DFT-PBEsol predicts that In3AsSb2 in P3m1 has a cell parameter a of 4.512 Å, a lattice parameter c of 11.06 Å, a density ρ of 5.646 g/cm³, an average distance from each atom to its closest neighbor of 2.728 Å and a minimum nearest-neighbour distance of 2.640 Å.